DFT results

| Crystal | Space group | System | Theory | Surface energy σ [J/m^2] |
|---|---|---|---|---|
| Al4V2O9 | P-3c1 | (0001) surface | DFT-r2SCAN | 1.61 |